Simulation summary

At the Boltzmann transport with scattering in proportion to the density of states (r2SCAN's bands fitted to HSE06's, with spin-orbit coupling) level, GaS₂ in No. 2 (temperature: 300, bands: hse06, doping: 19) shows a thermoelectric power for 10¹⁹ electrons/cm³ at 300 K in the DOS scattering model of -247 uV/K and a p-type Seebeck coefficient S (10¹⁹ cm⁻³, 300 K, DOS-proportional scattering) of 478 uV/K.
At the Boltzmann transport with scattering in proportion to the density of states (r2SCAN's bands fitted to HSE06's, with spin-orbit coupling) level, AgTe₂Tl₃ in No. 14 (temperature: 300, bands: hse06, doping: 19) shows a thermoelectric power for 10¹⁹ electrons/cm³ at 300 K in the DOS scattering model of -44 uV/K and a p-type Seebeck coefficient S (10¹⁹ cm⁻³, 300 K, DOS-proportional scattering) of 277 uV/K.